Computed values

We ran binary-encounter-Bethe (BEB) theory on Hartree-Fock orbitals with an ωB97M-V threshold on gaseous MnCl2 (name: manganese dichloride) (remark: not checked against measurements; its ionization threshold is unsure; Hartree-Fock's electronic state may differ from DFT's) and found that its 100 eV total electron ionisation (EI) cross-section is 9.11 Å², its 200 eV total electron ionisation (EI) cross-section is 7.27 Å², its 500 eV total electron ionisation (EI) cross-section is 4.35 Å² and its 1000 eV total electron ionisation (EI) cross-section is 2.67 Å².

We ran r²SCAN+rVV10 on a surface O atom (bonded to Hf, and to Mo of the adsorbate; 0.8 Å below the adsorbate-free surface's top heavy atom) beside intact adsorbed MoF6 on OH-terminated amorphous HfO<sub>2</sub> (6.7 OH nm⁻²) (adsorbed at an areal density of 0.84/nm²) (remark: one small patch, and a learned potential made the glass; partly dissociated, with a bond stretched by over 18%; a bond of the surface opens) and found that its length of the O–Hf bond is 2.30 Å and its bond length between surface O and adsorbate Mo is 1.73 Å.

When the reaction HfCp(NMe2)3 → C11H22HfN3* + H* (by C-H scission; HfCp(NMe2)3 = (cyclopentadienyl)tris(dimethylamido)hafnium) at a full inhibitor layer of isopropanol (bound by iPrOH → C3H7O* + ½ H2; 4.0 per nm²) on bare W(110) (1.48 nm² cell) is calculated with r²SCAN+rVV10 (remark: not checked against measurements), the reaction energy with the products still adsorbed, referenced to the separated reactants is 0.46 eV.

We ran transition-state theory on optB88-vdW//r²SCAN+rVV10 (no better than guessing on published processes) on the initial uptake of bis(ethylcyclopentadienyl)ruthenium after the inhibitor hexamethyldisilazane (100 Pa; a layer with a one-molecule gap in each cell wherever it stays) on clean Ru(0001) compared with amorphous SiO<sub>2</sub> with an OH density of 4.1 nm⁻² (precursor partial pressure 10 Pa) (remark: r2SCAN+rVV10 missed its lab check on sticking probabilities; first steps on ideal surfaces, not a film's selectivity; one patch of a glass that a learned potential made; the reference surface relaxed to a lower form; the slab has a lower form; this approach missed its lab check on selectivity; uptake on Ru(0001) may be too high; uptake on SiO2 may be too high) and found that its log10 of the uptake rate ratio of Ru(0001) to SiO<sub>2</sub> at 150 °C is 22.9 and its log10 of the uptake rate ratio of Ru(0001) to SiO<sub>2</sub> at 250 °C is 19.8.

We ran ωB97X-D3(BJ) on gaseous SnCl4(OMe2)⁺ (doublet, in loosely held pieces, cation of: tetrachloro(dimethyl ether)tin) and found that its shortest d(Sn–Cl) is 2.245 Å and its tin–oxygen distance is 4.145 Å.

We ran DFT (r2SCAN) on an In atom (bonded to 5 O; 2.80 Å from the defect) at an O vacancy holding one H (charge -1; as H on metal; the missing O was bonded to 2 In and 1 Ga; nearest metals Ga at 1.5 Å, In at 1.7 Å, In at 2.3 Å, Ga at 3.8 Å and In at 3.9 Å) in amorphous 2:1:1 indium-gallium-zinc oxide (remark: not checked against measurements; a learned potential made the glass; metals trap two of the electrons, and in HSE06 such forms are almost never as stable as charge +1; without the cell's charged background, about 0.2 eV higher per unit of positive charge; with the core hole its sign may differ) and found that its initial-state In 1s core-level shift (CLS) from the mean In binding energy in the defect-free film is 0.11 eV and its In 1s binding energy shift in the initial-state approximation, relative to the same atom without the defect is 0.11 eV.

We ran scalar-relativistic r²SCAN on an isolated pair of neutral Cl and Hg atoms (lowest electronic state found, positive if the Hg end is positive) and found that its dipole moment with the atoms 0.3 Å apart is 4.07 D, its dipole moment with the atoms 0.35 Å apart is 1.47 D, its dipole moment with the atoms 0.4 Å apart is 1.94 D, its dipole moment with the atoms 0.45 Å apart is 3.80 D, its dipole moment with the atoms 0.5 Å apart is 0.66 D and its dipole moment with the atoms 0.6 Å apart is -2.53 D.

When an intermediate of the gas-phase oxidative addition Ru(PhEt) + H2 → RuH2(PhEt) (triplet, with both the old and the new bonds; PhEt: ethylbenzene) is calculated with ωB97X-D3(BJ), the scissile H–H bond distance is 0.88 Å, the Mayer bond order of the breaking H–H bond is 0.61, the Ru–H distance for the shorter bond formed in the reaction is 1.74 Å, the Mayer BO of the shorter Ru-H bond created by the reaction is 0.38, the Ru–H distance for the longer bond formed in the reaction is 1.76 Å and the Ru-H Mayer index, longer of the reaction's new bonds is 0.41.